DFT results

a-InGaO (In:Ga = 1:5), Ga atom (bonded to 4 O at 1.82 to 1.84 Å), non-defective cell, melt-quench realization 2 / HSE06 on r²SCAN geometries (remark: such values missed their lab check; a learned potential made the glass) / ⁷¹Ga NMR quadrupolar coupling parameter C_Q: 13.0 MHz
amorphous In-Ga-Zn-O (In:Ga:Zn = 1:3:2), Ga atom (bonded to 4 O at 1.81 to 1.89 Å), non-defective cell, melt-quench realization 5 / r2SCAN meta-GGA (remark: such values missed their lab check; a learned potential made the glass) / ⁷¹Ga NMR quadrupolar coupling parameter C_Q: 21.0 MHz / η (EFG): 0.41
amorphous In-Ga-Zn-O (In:Ga:Zn = 1:3:6), Ga atom (bonded to 4 O; 3.73 Å from the defect) at an O vacancy holding two H (charge +2; as one H on metal and a hydroxyl; the missing O was bonded to 1 Ga and 3 Zn; nearest metals Ga at 1.8 Å, Zn at 2.1 Å, Zn at 2.3 Å, Zn at 2.8 Å and Zn at 3.3 Å) / LAK on r²SCAN geometries (remark: such values missed their lab check; a learned potential made the glass; the structure isn't a minimum in HSE06) / ⁷¹Ga NMR quadrupolar coupling parameter C_Q: 11.0 MHz
a-InGaZnO4 model prepared by cooling at 270 K/ps, Ga atom (bonded to 4 O at 1.82 to 1.89 Å) (the 2nd highest in coupling of 3 such), non-defective cell, melt-quench realization 6 / HSE06 on r²SCAN geometries (remark: such values missed their lab check; a learned potential made the glass) / ⁷¹Ga NMR quadrupolar coupling parameter C_Q: 19.3 MHz
a-Ga2O3, Ga atom (bonded to 5 O; 2.49 Å from the defect) at interstitial H (charge -1; as H on metal; nearest metals Ga at 1.6 Å, Ga at 1.7 Å, Ga at 2.5 Å, Ga at 2.6 Å and Ga at 3.2 Å) / HSE06 on r²SCAN geometries (remark: such values missed their lab check; a learned potential made the glass; usually not the lowest form at this charge) / ⁷¹Ga NMR quadrupolar coupling parameter C_Q: -11.5 MHz
amorphous In-Ga-Zn-O (In:Ga:Zn = 5:1:6), Ga atom (bonded to 4 O; to 5 O without the defect; 3.85 Å from the defect) at an O vacancy (charge 0; the missing O was bonded to 1 In and 3 Zn; nearest metals In at 1.5 Å, Zn at 1.5 Å, Zn at 2.4 Å, Zn at 2.9 Å and In at 3.5 Å) / HSE06 on r²SCAN geometries (remark: such values missed their lab check; a learned potential made the glass; it may ionize in a larger cell) / ⁷¹Ga NMR quadrupolar coupling parameter C_Q: 24.0 MHz
amorphous Ga-Zn oxide (Ga:Zn = 1:5), Ga atom (bonded to 4 O; 3.09 Å from the defect) at an O vacancy (charge +2; the missing O was bonded to 1 Ga and 2 Zn; nearest metals Zn at 2.3 Å, Zn at 2.6 Å, Zn at 2.7 Å, Zn at 2.7 Å and Ga at 3.1 Å) / r2SCAN meta-GGA (remark: such values missed their lab check; a learned potential made the glass; includes a lasting rearrangement of the glass) / ⁷¹Ga NMR quadrupolar coupling parameter C_Q: 25.8 MHz / η (EFG): 0.72
amorphous In-Ga oxide (In:Ga = 2:1), Ga atom (bonded to 5 O; 2.41 Å from the defect) at interstitial H (charge -1; as a hydroxyl; nearest metals Ga at 2.4 Å, In at 2.5 Å, Ga at 2.6 Å, In at 2.6 Å and In at 2.7 Å) / LAK on r²SCAN geometries (remark: such values missed their lab check; a learned potential made the glass; metals trap two of the electrons, and in HSE06 such forms are almost never as stable as charge +1) / ⁷¹Ga NMR quadrupolar coupling parameter C_Q: 28.2 MHz
amorphous In-Ga-Zn-O (In:Ga:Zn = 2:1:1), Ga atom (bonded to 5 O at 1.84 to 2.20 Å), non-defective cell, melt-quench realization 6 / HSE06 on r²SCAN geometries (remark: such values missed their lab check; a learned potential made the glass) / ⁷¹Ga NMR quadrupolar coupling parameter C_Q: -8.4 MHz
a-InGaO (In:Ga = 1:1), Ga atom (bonded to 4 O; 2.74 Å from the defect) at interstitial H (charge -1; as H on metal; nearest metals In at 1.8 Å, Ga at 2.7 Å, In at 2.8 Å, Ga at 2.9 Å and Ga at 3.1 Å) / LAK on r²SCAN geometries (remark: such values missed their lab check; a learned potential made the glass; usually not the lowest form at this charge) / ⁷¹Ga NMR quadrupolar coupling parameter C_Q: -17.8 MHz
amorphous In-Ga-Zn-O (In:Ga:Zn = 2:2:1), Ga atom (bonded to 4 O; 2.90 Å from the defect) at interstitial H (charge -1; as a hydroxyl; nearest metals Zn at 2.4 Å, In at 2.7 Å, In at 2.8 Å, Ga at 2.9 Å and In at 3.1 Å) / HSE06 on r²SCAN geometries (remark: such values missed their lab check; a learned potential made the glass; metals trap two of the electrons, and in HSE06 such forms are almost never as stable as charge +1) / ⁷¹Ga NMR quadrupolar coupling parameter C_Q: 25.8 MHz
amorphous In-Ga-Zn-O (In:Ga:Zn = 4:1:1), Ga atom (neighbours O at 1.85, 1.86, 1.93 and 2.24 Å; H at 1.69 Å; nearest metal In at 3.08 Å; 1.69 Å from the defect) at an O vacancy holding one H (charge +1; as H on metal; the missing O was bonded to 2 In and 2 Ga; nearest metals Ga at 1.8 Å, Ga at 2.0 Å, In at 2.3 Å, In at 2.4 Å and Ga at 3.4 Å) / r2SCAN meta-GGA (remark: such values missed their lab check; a learned potential made the glass) / ⁷¹Ga NMR quadrupolar coupling parameter C_Q: -21.6 MHz / η (EFG): 0.43
a-GaZnO (Ga:Zn = 1:1), Ga atom (neighbours O at 1.77, 1.84 and 1.88 Å; H at 1.65 Å; nearest metal Zn at 2.66 Å; 1.65 Å from the defect) at an O vacancy holding two H (charge 0; as two H on metals; the missing O was bonded to 2 Ga and 2 Zn; nearest metals Ga at 1.9 Å, Zn at 2.3 Å, Zn at 2.7 Å, Zn at 3.0 Å and Ga at 3.0 Å) / r2SCAN meta-GGA (remark: such values missed their lab check; a learned potential made the glass; the sign means little, as η is near 1) / ⁷¹Ga NMR quadrupolar coupling parameter C_Q: -19.7 MHz / η (EFG): 0.90
a-GaZnO (Ga:Zn = 5:1), Ga atom (bonded to 5 O at 1.88 to 1.97 Å), non-defective cell, melt-quench realization 1 / r²SCAN with semicore states (remark: such values missed their lab check; a learned potential made the glass) / ⁷¹Ga NMR quadrupolar coupling parameter C_Q: 12.8 MHz
amorphous In-Ga-Zn oxide (In:Ga:Zn = 1:4:1), Ga atom (bonded to 5 O; 3.21 Å from the defect) at an O vacancy holding one H (charge +1; as H on metal; the missing O was bonded to 3 Ga; nearest metals Ga at 1.8 Å, Ga at 2.3 Å, Ga at 2.8 Å, Ga at 3.0 Å and Ga at 3.1 Å) / HSE06 on r²SCAN geometries (remark: such values missed their lab check; a learned potential made the glass) / ⁷¹Ga NMR quadrupolar coupling parameter C_Q: 7.4 MHz
a-InGaO (In:Ga = 1:2), Ga atom (bonded to 4 O at 1.82 to 1.90 Å) (the higher in coupling of 2 such), non-defective cell, melt-quench realization 2 / r2SCAN meta-GGA (remark: such values missed their lab check; a learned potential made the glass) / ⁷¹Ga NMR quadrupolar coupling parameter C_Q: -13.0 MHz / η (EFG): 0.84
amorphous In-Ga-Zn-O (In:Ga:Zn = 10:1:1), Ga atom (bonded to 5 O; 2.77 Å from the defect) at interstitial H (charge -1; as H on metal; nearest metals In at 1.9 Å, In at 2.0 Å, Ga at 2.8 Å, Ga at 3.0 Å and In at 3.1 Å) / r2SCAN meta-GGA (remark: such values missed their lab check; a learned potential made the glass; usually not the lowest form at this charge) / ⁷¹Ga NMR quadrupolar coupling parameter C_Q: 19.1 MHz / η (EFG): 0.43
amorphous In-Ga-Zn-O (In:Ga:Zn = 2:3:1), Ga atom (bonded to 4 O; 3.98 Å from the defect) at interstitial H (charge -1; as H on metal; nearest metals Ga at 1.8 Å, In at 2.0 Å, Ga at 2.8 Å, Ga at 3.0 Å and Ga at 3.2 Å) / LAK on r²SCAN geometries (remark: such values missed their lab check; a learned potential made the glass; usually not the lowest form at this charge) / ⁷¹Ga NMR quadrupolar coupling parameter C_Q: -28.4 MHz
amorphous In-Ga-Zn-O (In:Ga:Zn = 1:1:2), Ga atom (bonded to 4 O; 3.59 Å from the defect) at an O vacancy holding one H (charge +1; as H on metal; the missing O was bonded to 2 In and 2 Zn; nearest metals Zn at 1.9 Å, In at 2.1 Å, In at 2.5 Å, Zn at 3.0 Å and Ga at 3.4 Å) / HSE06 on r²SCAN geometries (remark: such values missed their lab check; a learned potential made the glass) / ⁷¹Ga NMR quadrupolar coupling parameter C_Q: -11.0 MHz